First-principles data

crystal & symmetry & case & theory & remark & adsorption energy per O atom relative to ½ O$_2$ (negative = bound, no ZPE) [eV] \\
\hline
Au & Fm$\bar{3}$m, #225 & suspended (111)-oriented film, 0.71 nm in thickness,, slab of 3 atomic layers, ordered O adlayer (6.8 atoms/nm²) on the top surface & PBEsol on rescaled r2SCAN geometries & not checked against measurements; partly reconstructed from the ideal cut & 0.14 \\